First-principles data

Au3CuNi2Sn2 [Amm2, #38], under uniaxial strain of -3.6% in the [100] direction, other dimensions fixed
functional: GGA-PBEsol
mean nearest-neighbor separation: 2.560 Å
min. Sn–1NN distance: 2.555 Å
maximum distance from Sn to its first-shell neighbors: 2.871 Å

InTaAs2Cl2 [Pm, #6], +1.6% biaxial strain parallel to (001), zero out-of-plane strain
functional: PBE+D3(BJ)
mean nearest-neighbor separation: 2.549 Å
min. As–1NN distance: 2.473 Å
maximum distance from As to its first-shell neighbors: 2.667 Å

HfPtS2Se2 [Pm], +2.25% shear strain between [010] and [100]
functional: PBE+D3(BJ)
mean nearest-neighbor separation: 2.478 Å
min. Se–1NN distance: 2.527 Å
maximum distance from Se to its first-shell neighbors: 2.723 Å

ordered Sn0.125Ge0.25Si0.625 [P3m1, #156], +1.6% biaxial strain parallel to (0001), zero out-of-plane strain
functional: r²SCAN
mean nearest-neighbor separation: 2.424 Å
min. Ge–1NN distance: 2.448 Å
maximum distance from Ge to its first-shell neighbors: 2.554 Å

ScCu2GaO4 [P-3m1, #164], under uniaxial strain of +1.6% in the [0001] direction, other dimensions fixed
functional: GGA-PBEsol
mean nearest-neighbor separation: 1.904 Å
min. Ga–1NN distance: 2.043 Å
maximum distance from Ga to its first-shell neighbors: 2.043 Å

NbMo2WSe8 [Pmm2], +1.5% biaxial strain in the (010) plane, other dimensions held
functional: r2SCAN+D3(BJ)
mean nearest-neighbor separation: 2.546 Å
min. Mo–1NN distance: 2.540 Å
maximum distance from Mo to its first-shell neighbors: 2.554 Å

MoW3Se8, sheet, on the lattice of MoW3S8
functional: GGA-PBEsol
mean nearest-neighbor separation: 2.500 Å
thickness t measured between outermost atomic centres: 3.441 Å
average distance from the Se site to its 3 nearest neighbors: 2.502 Å

TiSe2 (titanium(IV) selenide), two-dimensional (2D) nanosheet
functional: GGA-PBEsol
mean nearest-neighbor separation: 2.555 Å
thickness t measured between outermost atomic centres: 3.233 Å
unit-cell parameter a: 3.428 Å
average distance from the Se site to its 3 nearest neighbors: 2.555 Å

Ga2InBAs4 [Pm, #6], +3.6% biaxial strain parallel to (001), zero out-of-plane strain
functional: r²SCAN
mean nearest-neighbor separation: 2.351 Å
min. B–1NN distance: 2.142 Å
maximum distance from B to its first-shell neighbors: 2.368 Å

ordered Hg0.25Zn0.75S0.5Se0.5 [Cm, #8], under uniaxial strain of +1.5% in the [100] direction, other dimensions fixed
functional: r²SCAN
mean nearest-neighbor separation: 2.411 Å
min. Hg–1NN distance: 2.530 Å
maximum distance from Hg to its first-shell neighbors: 2.636 Å

TaWS2Se2, two-dimensional (2D) nanosheet, strained +0.5% along both in-plane axes
functional: GGA-PBEsol
mean nearest-neighbor separation: 2.459 Å
thickness t measured between outermost atomic centres: 3.224 Å
min. Se–1NN distance: 2.539 Å
maximum distance from Se to its first-shell neighbors: 2.588 Å

SrZn2Sb2 [P-3m1, #164], under uniaxial strain of +3% in the [11-20] direction, other dimensions fixed
functional: r²SCAN
mean nearest-neighbor separation: 2.846 Å
min. Zn–1NN distance: 2.716 Å
maximum distance from Zn to its first-shell neighbors: 2.794 Å